Simulation summary

* Pd₂Si (space group P-62m), aluminum impurity atoms dissolved, Δμi ≤ 0 and vacancy E_f ≥ 0 as the only bounds on the rich limits, no limits from other compounds: optB86b-vdW on r2SCAN geometries (remark: the same calculation in r2SCAN missed its lab check) activation energy for Pd-vacancy-mediated diffusion at equilibrium under Pd-rich conditions, referenced to the most stable site 5.54 eV, equilibrium Ea for Pd-vacancy-assisted diffusion from the ground-state site, Si-rich 1.68 eV